First-principles data

[DFT (PBEsol)] tetragonal HfSi₅N₈ (space group I-4, no. 82) (remark: doubtful): average electron effective mass = 0.82 m0
[DFT (PBE)] orthorhombic Ni₂CoFeB₂ (space group Fmm2, no. 42): average volume per atom = 8.8 Å3/atom
[DFT-LDA] rhombohedral NbLi₈O₆ (space group R-3, no. 148): average volume per atom = 8.4 Å3/atom
[PET-MAD-S 1.6+D3(BJ) (machine-learned potential)] trigonal Se (remark: doubtful: it relaxed to a cell whose proportions differ from the given one's by over 8%): lowest zone-centre optic mode frequency (negative when imaginary) = 94.31 1/cm